First-principles data

When rhombohedral TlKTeCl6 (space group R-3m, No. 166) ((2+2) SL) is calculated with DFT (r2SCAN), the hole mass (harmonic mean over directions) is 2.221 m_e.
We ran DFT (r2SCAN) on trigonal SnK2GeSb2 (space group P3m1, No. 156) ((1+1) SL) and found that its hole mass (harmonic mean over directions) is 0.299 m_e, its shear modulus (Hill average) is 16.19 GPa, its Young's modulus (Hill average) is 40.16 GPa, its Poisson's ratio (Hill average) is 0.240, its longitudinal speed of sound in a polycrystal is 3.394 km/s and its transverse speed of sound in a polycrystal is 1.984 km/s.
When tetragonal GaInPAs (space group P-4m2, No. 115) ((2+2) SL) is calculated with DFT (PBEsol), the hole mass (harmonic mean over directions) is 0.078 m_e, the shear modulus (Hill average) is 36.44 GPa, the Young's modulus (Hill average) is 92.77 GPa, the elastic constant C11 is 123.7 GPa, the elastic constant C12 is 27.83 GPa and the elastic constant C13 is 51.56 GPa.
We ran DFT (PBE) on monoclinic MgSiO3 (space group C2/m, No. 12) (remark: doubtful) and found that its hole mass (harmonic mean over directions) is 6.018 m_e.
When Sn2GeSiO8 (space group Pm) is calculated with DFT (r2SCAN), the hole mass (harmonic mean over directions) is 1.554 m_e.
When orthorhombic Ge2N2O (space group Cmc21, No. 36) is calculated with PBE+D3(BJ), the hole mass (harmonic mean over directions) is 1.545 m_e.
When monoclinic AlGa2InP4 (space group Pm, No. 6) is calculated with PBEsol+D3(BJ), the hole mass (harmonic mean over directions) is 0.237 m_e.
We ran vdW-DF-cx on monoclinic ordered Hf0.5Zr0.5Cl4 (space group P2, No. 3) ((1+1) SL) (remark: doubtful) and found that its hole mass (harmonic mean over directions) is 2.829 m_e.
When hexagonal MoTeSe (space group P63mc, No. 186) is calculated with rev-vdW-DF2, the hole mass (harmonic mean over directions) is 1.160 m_e.
We ran AM05 on orthorhombic Au2AgNaO2 (space group Cmme, No. 67) ((2+2) SL) and found that its hole mass (harmonic mean over directions) is 0.444 m_e.
We ran WC on monoclinic ZnCd3S2TeSe (space group Pm, No. 6) ((2+2) SL) and found that its hole mass (harmonic mean over directions) is 0.203 m_e.
When monoclinic HfCl4 (space group P2/c, No. 13) is calculated with PBE+D3(BJ) (remark: doubtful), the hole mass (harmonic mean over directions) is 1.781 m_e.